According to MACE-MPA-0 (machine-learned potential), As₂S₂Te in I4₁md has an energy of formation of 0.1 eV per atom.

At the DFT-PBE level, Pb₂TiSnO₆ in P4/mmm (remark: doubtful: it includes the strain energy of another functional's geometry) shows an energy of formation of -1.7 eV per atom.

At the DFT (LDA) level, ordered Sn₀.₅Ge₁.₅SiN₄ in Pm (remark: doubtful: it includes the strain energy of another functional's geometry) shows an energy of formation of -0.5 eV per atom.

At the DFT-PBE level, Zr₃NbN₄ in I4/mmm shows an energy of formation of -1.6 eV per atom.

At the DFT-PBEsol level, Cu₂TlS₂ in I4/mmm shows an energy of formation of -0.3 eV per atom.

According to TPSS, Sr₂TiRuO₆ in P4/mbm (remark: doubtful: it includes the strain energy of another functional's geometry) has an energy of formation of -2.5 eV per atom.

According to SCAN, AgO4I in I-42m (remark: doubtful: it includes the strain energy of another functional's geometry) has an energy of formation of -0.2 eV per atom.

According to DFT-PBEsol, Mn₂Co₄GaSn in R3̄m has an energy of formation of -0.2 eV per atom.

At the PET-OMAD-S (machine-learned potential) level, TiZn₂ Laves phase shows an energy of formation of -0.2 eV per atom.

At the DFT (LDA) level, ordered CrP₀.₅As₀.₅ in Pmn2₁ (remark: doubtful: it includes the strain energy of another functional's geometry) shows an energy of formation of -0.4 eV per atom.

According to DFT-PBE, ZrSiC₂ in P6₃mc has an energy of formation of 0.0 eV per atom.

According to SevenNet-l3i5 (machine-learned potential), Na₂Mg₂SiSe in Pmm2 has an energy of formation of -0.3 eV per atom.